Relaxed structures from a DFT study of the gas-phase protolysis PtF6 + HCl → PtClF5 + HF

They can include metastable forms and fragments. Learned potentials proposed many of the starting structures.

The products' complex (1 Cl, 6 F, 1 H and 1 Pt atoms, triplet), relaxed in ωB97X-D3(BJ):
9
pbc="F F F"
Pt 0.061 -0.597 0.39
F 0.199 -2.427 0.138
F -1.794 -0.681 0.378
F -0.084 1.296 0.669
F -0.222 2.009 -1.644
F 1.908 -0.409 0.42
F 0.061 -0.867 2.245
Cl 0.062 -0.271 -1.927
H -0.191 1.947 -0.668

An intermediate (1 Cl, 6 F, 1 H and 1 Pt atoms, triplet), relaxed in ωB97X-D3(BJ):
9
pbc="F F F"
Pt -0.432 -0.522 0.225
F 1 -1.19 1.202
F 0.204 1.425 0.688
F -1.517 -0.532 1.721
F -1.793 0.199 -0.815
F 0.699 -0.466 -1.301
F -0.985 -2.242 -0.199
Cl 1.965 1.635 -1.517
H 0.859 1.692 -0.004
